{"compound": "Pd4Se3S5", "space_group": "R3", "system": "+1.6% biaxial strain in (0001), no Poisson relaxation", "method": "GGA-PBEsol", "density of states within about 0.4 eV of the Fermi level [states/eV per atom]": 0.585, "energy relative to the unstrained cell [meV/atom]": 5.637, "mean in-plane stress, positive in tension [GPa]": 3.404}
{"compound": "As4SeS", "space_group": "P3m1", "method": "DFT-LDA", "density of states within about 0.4 eV of the Fermi level [states/eV per atom]": 0.389}
{"compound": "ZrSi5Ge6", "space_group": "P3m1", "method": "r²SCAN", "remark": "doubtful", "density of states within about 0.4 eV of the Fermi level [states/eV per atom]": 0.149}
{"compound": "ZrTiSn2S8", "space_group": "P2/m", "method": "DFT-LDA", "density of states within about 0.4 eV of the Fermi level [states/eV per atom]": 0.199}